First-principles data

Calculations on a neutral Co-on-Ni antisite defect in MgCoNi$_2$C (P4/mmm) (30 atoms per supercell, pure elements as reference) with mBEEF (remark: doubtful: it includes the strain energy of another functional's geometry) yield a formation energy of 0.27 eV.